Simulation summary

LAK on r²SCAN geometries run on amorphous InGaZnO4 of low density (4.75 g/cm³), O atom (bonded to 2 In and 1 Ga; 2.95 Å from the defect) at interstitial H (charge +1; as a hydroxyl; nearest metals In at 2.5 Å, In at 2.5 Å, Zn at 2.6 Å, In at 2.7 Å and In at 2.7 Å) (remark: such values missed their lab check; a learned potential made the glass) finished: oxygen-17 quadrupolar coupling C_Q = 4.33 MHz
HSE06 on r²SCAN geometries run on amorphous 1:3:2 indium-gallium-zinc oxide, O atom (bonded to 2 Ga and 1 Zn; 3.66 Å from the defect) at an O vacancy (charge +2; the missing O was bonded to 1 Ga and 2 Zn; nearest metals Zn at 2.4 Å, Zn at 2.6 Å, Ga at 2.8 Å, Ga at 3.4 Å and Ga at 3.4 Å) (remark: such values missed their lab check; a learned potential made the glass) finished: oxygen-17 quadrupolar coupling C_Q = 6.13 MHz